DFT results

zinc-blende InP (space group F-43m), Ag on In's site, charge -2, no free-carrier scattering, 1e20 defects/cm³ | PBEsol (partly with r2SCAN force constants) + T-matrix and Boltzmann transport (remark: the same calculation in r2SCAN missed its lab check on dopants that give free carriers; the defect's scattering is probably a little low; the change in the bonds probably reaches beyond the atoms calculated) | defect contribution to the mean phonon scattering rate at 0.5 THz: 0.033 ns⁻¹ | defect contribution to the mean phonon scattering rate at 1 THz: 1.0 ns⁻¹ | defect contribution to the mean phonon scattering rate at 1.5 THz: 22 ns⁻¹ | defect contribution to the mean phonon scattering rate at 2 THz: 38 ns⁻¹ | defect contribution to the mean phonon scattering rate at 3 THz: 2.7 ns⁻¹
BN (space group F$\bar{4}$3m, No. 216), B-site Zn, defect charge -1, concentration 1e20 cm⁻³, carrier-phonon scattering not included | HSE06 (partly with r2SCAN force constants) + T-matrix and Boltzmann transport (remark: the same calculation in r2SCAN missed its lab check on dopants that give free carriers; the defect's scattering is probably a little low) | defect contribution to the mean phonon scattering rate at 3 THz: 0.69 ns⁻¹ | defect contribution to the mean phonon scattering rate at 4 THz: 3.3 ns⁻¹ | defect contribution to the mean phonon scattering rate at 6 THz: 140 ns⁻¹ | defect contribution to the mean phonon scattering rate at 8 THz: 290 ns⁻¹ | defect contribution to the mean phonon scattering rate at 12 THz: 66 ns⁻¹ | defect contribution to the mean phonon scattering rate at 16 THz: 97 ns⁻¹
elemental silicon, point defect Rh_{Si}, [defect] = 1×10²⁰ cm⁻³, q = +1, ignoring scattering from mobile carriers | HSE06 (partly with r2SCAN force constants) + T-matrix and Boltzmann transport (remark: the same calculation in r2SCAN missed its lab check on dopants that give free carriers; from a small supercell, whose images affect the defect strongly) | defect contribution to the mean phonon scattering rate at 1 THz: 0.28 ns⁻¹ | defect contribution to the mean phonon scattering rate at 1.5 THz: 2.2 ns⁻¹ | defect contribution to the mean phonon scattering rate at 2 THz: 19 ns⁻¹ | defect contribution to the mean phonon scattering rate at 3 THz: 110 ns⁻¹ | defect contribution to the mean phonon scattering rate at 4 THz: 78 ns⁻¹ | defect contribution to the mean phonon scattering rate at 6 THz: 98 ns⁻¹
indium monoarsenide, point defect Fe_{In}, charge state 0, 5 unpaired spins, defect concentration 1e20 cm⁻³ | PBEsol (partly with r2SCAN force constants) + T-matrix and Boltzmann transport (remark: the same calculation in r2SCAN missed its lab check; leaves out scattering by the defect's spin or reorientation; the host's gap nearly or wholly closes in this functional) | defect contribution to the mean phonon scattering rate at 0.5 THz: 0.093 ns⁻¹ | defect contribution to the mean phonon scattering rate at 1 THz: 3.2 ns⁻¹ | defect contribution to the mean phonon scattering rate at 1.5 THz: 37 ns⁻¹ | defect contribution to the mean phonon scattering rate at 2 THz: 52 ns⁻¹
bixbyite diindium trioxide (space group Ia-3, No. 206), point defect Li_{i}, [defect] = 1×10²⁰ cm⁻³, q = +1, ignoring scattering from mobile carriers | r2SCAN + T-matrix and Boltzmann transport (remark: this method missed its lab check on dopants that give free carriers; the defect's scattering is probably a little low) | defect contribution to the mean phonon scattering rate at 0.5 THz: 0.0095 ns⁻¹ | defect contribution to the mean phonon scattering rate at 1 THz: 0.16 ns⁻¹ | defect contribution to the mean phonon scattering rate at 1.5 THz: 0.94 ns⁻¹ | defect contribution to the mean phonon scattering rate at 2 THz: 3.6 ns⁻¹ | defect contribution to the mean phonon scattering rate at 3 THz: 45 ns⁻¹ | defect contribution to the mean phonon scattering rate at 4 THz: 54 ns⁻¹
wurtzite ZnO (space group P63mc), Au on Zn's site, charge -1, Au relaxed off the site, no free-carrier scattering, 1e20 defects/cm³ | HSE06 (partly with r2SCAN force constants) + T-matrix and Boltzmann transport (remark: the same calculation in r2SCAN missed its lab check on dopants that give free carriers; the defect's scattering is probably a little low) | defect contribution to the mean phonon scattering rate at 1.5 THz: 64 ns⁻¹ | defect contribution to the mean phonon scattering rate at 2 THz: 160 ns⁻¹ | defect contribution to the mean phonon scattering rate at 3 THz: 65 ns⁻¹ | defect contribution to the mean phonon scattering rate at 4 THz: 67 ns⁻¹
gallium mononitride, point defect La_{Ga}, neutral defects at 1e20 cm⁻³ | PBEsol (partly with r2SCAN force constants) + T-matrix and Boltzmann transport (remark: the same calculation in r2SCAN missed its lab check; from a small supercell, whose images affect the defect strongly) | defect contribution to the mean phonon scattering rate at 1 THz: 0.46 ns⁻¹ | defect contribution to the mean phonon scattering rate at 1.5 THz: 4.0 ns⁻¹ | defect contribution to the mean phonon scattering rate at 2 THz: 45 ns⁻¹ | defect contribution to the mean phonon scattering rate at 3 THz: 120 ns⁻¹ | defect contribution to the mean phonon scattering rate at 4 THz: 57 ns⁻¹ | defect contribution to the mean phonon scattering rate at 6 THz: 43 ns⁻¹
beta-Ga2O3 (space group C2/m), Sn on Ga's site, octahedral Ga site, charge +1, no free-carrier scattering, 1e20 defects/cm³ | HSE06 (partly with r2SCAN force constants) + T-matrix and Boltzmann transport (remark: the same calculation in r2SCAN missed its lab check on dopants that give free carriers; the defect's scattering is probably a little low) | defect contribution to the mean phonon scattering rate at 1.5 THz: 0.49 ns⁻¹ | defect contribution to the mean phonon scattering rate at 2 THz: 2.3 ns⁻¹ | defect contribution to the mean phonon scattering rate at 3 THz: 13 ns⁻¹ | defect contribution to the mean phonon scattering rate at 4 THz: 38 ns⁻¹ | defect contribution to the mean phonon scattering rate at 6 THz: 24 ns⁻¹
carbon (space group Fd-3m, No. 227), point defect H_{C}, charge state +1, off-center H, free-carrier scattering neglected, defect concentration 1×10²⁰ cm⁻³ | r2SCAN + T-matrix and Boltzmann transport (remark: this method missed its lab check on dopants that give free carriers) | defect contribution to the mean phonon scattering rate at 4 THz: 0.56 ns⁻¹ | defect contribution to the mean phonon scattering rate at 6 THz: 3.1 ns⁻¹ | defect contribution to the mean phonon scattering rate at 8 THz: 12 ns⁻¹ | defect contribution to the mean phonon scattering rate at 12 THz: 95 ns⁻¹ | defect contribution to the mean phonon scattering rate at 16 THz: 190 ns⁻¹ | defect contribution to the mean phonon scattering rate at 24 THz: 130 ns⁻¹
IGZO (space group R3m, No. 160), point defect As_{Zn}, ordered cell, defect charge +1, defect density 1e20 cm⁻³, scattering by free carriers not included | HSE06 (partly with r2SCAN force constants) + T-matrix and Boltzmann transport (remark: the same calculation in r2SCAN missed its lab check on dopants that give free carriers; the defect's scattering is probably a little low; the real, disordered material conducts heat much less well) | defect contribution to the mean phonon scattering rate at 0.5 THz: 0.13 ns⁻¹ | defect contribution to the mean phonon scattering rate at 1 THz: 2.9 ns⁻¹ | defect contribution to the mean phonon scattering rate at 1.5 THz: 36 ns⁻¹ | defect contribution to the mean phonon scattering rate at 2 THz: 210 ns⁻¹ | defect contribution to the mean phonon scattering rate at 3 THz: 72 ns⁻¹ | defect contribution to the mean phonon scattering rate at 4 THz: 78 ns⁻¹
4H-carborundum (space group P63mc, No. 186), vacancy on Si's site, 4H phase, 1×10²⁰ cm⁻³ defects on Si h sites, charge state +2, without free-carrier scattering | r2SCAN + T-matrix and Boltzmann transport (remark: this method missed its lab check on dopants that give free carriers; the defect's scattering is probably a little low; the change in the bonds probably reaches beyond the atoms calculated; a lower structure may have been missed; this charge state may not be the stable one; sensitive to a small gap between the defect's levels) | defect contribution to the mean phonon scattering rate at 2 THz: 1.8 ns⁻¹ | defect contribution to the mean phonon scattering rate at 3 THz: 9.3 ns⁻¹ | defect contribution to the mean phonon scattering rate at 4 THz: 30 ns⁻¹ | defect contribution to the mean phonon scattering rate at 6 THz: 150 ns⁻¹ | defect contribution to the mean phonon scattering rate at 8 THz: 260 ns⁻¹ | defect contribution to the mean phonon scattering rate at 12 THz: 160 ns⁻¹
alpha-aluminum(III) oxide, point defect F_{O}, [defect] = 1×10²⁰ cm⁻³, q = +1, ignoring scattering from mobile carriers | HSE06 (partly with r2SCAN force constants) + T-matrix and Boltzmann transport (remark: the same calculation in r2SCAN missed its lab check on dopants that give free carriers; the defect's scattering is probably a little low) | defect contribution to the mean phonon scattering rate at 2 THz: 0.16 ns⁻¹ | defect contribution to the mean phonon scattering rate at 3 THz: 0.87 ns⁻¹ | defect contribution to the mean phonon scattering rate at 4 THz: 3.0 ns⁻¹ | defect contribution to the mean phonon scattering rate at 6 THz: 22 ns⁻¹ | defect contribution to the mean phonon scattering rate at 8 THz: 49 ns⁻¹ | defect contribution to the mean phonon scattering rate at 12 THz: 79 ns⁻¹
aluminium arsenide, point defect O_{i}, [defect] = 1×10²⁰ cm⁻³, q = -2, ignoring scattering from mobile carriers | PBEsol (partly with r2SCAN force constants) + T-matrix and Boltzmann transport (remark: the same calculation in r2SCAN missed its lab check on dopants that give free carriers; the defect's scattering is probably a little low) | defect contribution to the mean phonon scattering rate at 0.5 THz: 0.052 ns⁻¹ | defect contribution to the mean phonon scattering rate at 1 THz: 0.96 ns⁻¹ | defect contribution to the mean phonon scattering rate at 1.5 THz: 5.7 ns⁻¹ | defect contribution to the mean phonon scattering rate at 2 THz: 37 ns⁻¹ | defect contribution to the mean phonon scattering rate at 3 THz: 120 ns⁻¹ | defect contribution to the mean phonon scattering rate at 4 THz: 150 ns⁻¹
AlSb (space group F-43m), Mg on Al's site, charge -1, no free-carrier scattering, 1e20 defects/cm³ | HSE06 (partly with r2SCAN force constants) + T-matrix and Boltzmann transport (remark: the same calculation in r2SCAN missed its lab check on dopants that give free carriers; the defect's scattering is probably a little low) | defect contribution to the mean phonon scattering rate at 0.5 THz: 0.028 ns⁻¹ | defect contribution to the mean phonon scattering rate at 1 THz: 0.64 ns⁻¹ | defect contribution to the mean phonon scattering rate at 1.5 THz: 15 ns⁻¹ | defect contribution to the mean phonon scattering rate at 2 THz: 58 ns⁻¹ | defect contribution to the mean phonon scattering rate at 3 THz: 30 ns⁻¹
rutile tin(IV) oxide (space group P42/mnm, No. 136), point defect Ga_{Sn}, [defect] = 1×10²⁰ cm⁻³, q = -1, ignoring scattering from mobile carriers | HSE06 (partly with r2SCAN force constants) + T-matrix and Boltzmann transport (remark: the same calculation in r2SCAN missed its lab check on dopants that give free carriers; the defect's scattering is probably a little low) | defect contribution to the mean phonon scattering rate at 1.5 THz: 0.42 ns⁻¹ | defect contribution to the mean phonon scattering rate at 2 THz: 1.3 ns⁻¹ | defect contribution to the mean phonon scattering rate at 3 THz: 6.5 ns⁻¹ | defect contribution to the mean phonon scattering rate at 4 THz: 27 ns⁻¹ | defect contribution to the mean phonon scattering rate at 6 THz: 19 ns⁻¹ | defect contribution to the mean phonon scattering rate at 8 THz: 26 ns⁻¹
aluminium nitride, point defect Pb_{Al}, [defect] = 1×10²⁰ cm⁻³, q = +1, ignoring scattering from mobile carriers | PBEsol (partly with r2SCAN force constants) + T-matrix and Boltzmann transport (remark: the same calculation in r2SCAN missed its lab check on dopants that give free carriers; the defect's scattering is probably a little low; from a small supercell, whose images affect the defect strongly) | defect contribution to the mean phonon scattering rate at 2 THz: 25 ns⁻¹ | defect contribution to the mean phonon scattering rate at 3 THz: 800 ns⁻¹ | defect contribution to the mean phonon scattering rate at 4 THz: 120 ns⁻¹ | defect contribution to the mean phonon scattering rate at 6 THz: 57 ns⁻¹ | defect contribution to the mean phonon scattering rate at 8 THz: 89 ns⁻¹ | defect contribution to the mean phonon scattering rate at 12 THz: 80 ns⁻¹
gallium monophosphide, vacancy on P's site, [defect] = 1×10²⁰ cm⁻³, q = +3, ignoring scattering from mobile carriers | r2SCAN + T-matrix and Boltzmann transport (remark: this method missed its lab check on dopants that give free carriers; the defect's scattering is probably a little low; a lower structure may have been missed; this charge state may not be the stable one) | defect contribution to the mean phonon scattering rate at 0.5 THz: 0.11 ns⁻¹ | defect contribution to the mean phonon scattering rate at 1 THz: 2.1 ns⁻¹ | defect contribution to the mean phonon scattering rate at 1.5 THz: 14 ns⁻¹ | defect contribution to the mean phonon scattering rate at 2 THz: 61 ns⁻¹ | defect contribution to the mean phonon scattering rate at 3 THz: 110 ns⁻¹
monoclinic hafnium(IV) oxide (space group P21/c, No. 14), point defect Si_{Hf}, [defect] = 1×10²⁰ cm⁻³, q = -2, ignoring scattering from mobile carriers | r2SCAN + T-matrix and Boltzmann transport (remark: this method missed its lab check on dopants that give free carriers; the defect's scattering is probably a little low; the host's anharmonic force constants fit less well than usual) | defect contribution to the mean phonon scattering rate at 1.5 THz: 5.6 ns⁻¹ | defect contribution to the mean phonon scattering rate at 2 THz: 19 ns⁻¹ | defect contribution to the mean phonon scattering rate at 3 THz: 53 ns⁻¹ | defect contribution to the mean phonon scattering rate at 4 THz: 77 ns⁻¹ | defect contribution to the mean phonon scattering rate at 6 THz: 92 ns⁻¹ | defect contribution to the mean phonon scattering rate at 8 THz: 120 ns⁻¹
zinc-blende boron monophosphide, point defect As_{B}, neutral defects at 1e20 cm⁻³ | PBEsol (partly with r2SCAN force constants) + T-matrix and Boltzmann transport (remark: the same calculation in r2SCAN missed its lab check; rough, as its electronic state depends on the k-points) | defect contribution to the mean phonon scattering rate at 1.5 THz: 0.51 ns⁻¹ | defect contribution to the mean phonon scattering rate at 2 THz: 2.4 ns⁻¹ | defect contribution to the mean phonon scattering rate at 3 THz: 220 ns⁻¹ | defect contribution to the mean phonon scattering rate at 4 THz: 110 ns⁻¹ | defect contribution to the mean phonon scattering rate at 6 THz: 78 ns⁻¹ | defect contribution to the mean phonon scattering rate at 8 THz: 110 ns⁻¹
gallium monoarsenide, point defect Be_{Ga}, [defect] = 1×10²⁰ cm⁻³, q = -1, ignoring scattering from mobile carriers | r2SCAN + T-matrix and Boltzmann transport (remark: this method missed its lab check on dopants that give free carriers; the defect's scattering is probably a little low) | defect contribution to the mean phonon scattering rate at 0.5 THz: 0.0097 ns⁻¹ | defect contribution to the mean phonon scattering rate at 1 THz: 0.18 ns⁻¹ | defect contribution to the mean phonon scattering rate at 1.5 THz: 1.2 ns⁻¹ | defect contribution to the mean phonon scattering rate at 2 THz: 7.7 ns⁻¹ | defect contribution to the mean phonon scattering rate at 3 THz: 57 ns⁻¹ | defect contribution to the mean phonon scattering rate at 4 THz: 35 ns⁻¹
germanium, point defect Rh_{Ge}, [defect] = 1×10²⁰ cm⁻³, q = -1, ignoring scattering from mobile carriers | r2SCAN + T-matrix and Boltzmann transport (remark: this method missed its lab check on dopants that give free carriers; rough, as its electronic state depends on the k-points) | defect contribution to the mean phonon scattering rate at 0.5 THz: 1.2 ns⁻¹ | defect contribution to the mean phonon scattering rate at 1 THz: 300 ns⁻¹ | defect contribution to the mean phonon scattering rate at 1.5 THz: 53 ns⁻¹ | defect contribution to the mean phonon scattering rate at 2 THz: 55 ns⁻¹ | defect contribution to the mean phonon scattering rate at 3 THz: 65 ns⁻¹ | defect contribution to the mean phonon scattering rate at 4 THz: 17 ns⁻¹
β-trisilicon tetranitride, point defect Li_{i}, [defect] = 1×10²⁰ cm⁻³, q = +1, ignoring scattering from mobile carriers | HSE06 (partly with r2SCAN force constants) + T-matrix and Boltzmann transport (remark: the same calculation in r2SCAN missed its lab check on dopants that give free carriers; the defect's scattering is probably a little low; this method makes the pure crystal's conductivity far too high; rough, as an atom is too loosely held to be harmonic) | defect contribution to the mean phonon scattering rate at 2 THz: 0.11 ns⁻¹ | defect contribution to the mean phonon scattering rate at 3 THz: 79 ns⁻¹ | defect contribution to the mean phonon scattering rate at 4 THz: 2.6 ns⁻¹ | defect contribution to the mean phonon scattering rate at 6 THz: 7.7 ns⁻¹ | defect contribution to the mean phonon scattering rate at 8 THz: 36 ns⁻¹ | defect contribution to the mean phonon scattering rate at 12 THz: 9.2 ns⁻¹